Simulation summary

## theta-Al$_{2}$O$_{3}$ (C2/m, no. 12), N dopant on an O site paired with H at an interstitial site, S = 1/2 center of charge +1 and roughly C1 symmetry, on the O site coordinated by 3 Al at 1.79 Å on average
DD-PBE0 on HSE06 geometries results
remark: this charge is never the stable one
net spin magnetization summed over all Al sites: 0.00 electrons
net spin magnetization summed over all H sites: 0.00 electrons
net spin magnetization summed over all N sites: 0.87 electrons
net spin magnetization summed over all O sites: 0.13 electrons

## 2H-AlN, B dopant on an Al site paired with a Zr dopant on an Al site, q = 0, S = 1/2, approximately C1 symmetry
r²SCAN on HSE06 geometries results
net spin magnetization summed over all Al sites: 0.18 electrons
net spin magnetization summed over all B sites: 0.02 electrons
net spin magnetization summed over all N sites: 0.25 electrons
net spin magnetization summed over all Zr sites: 0.54 electrons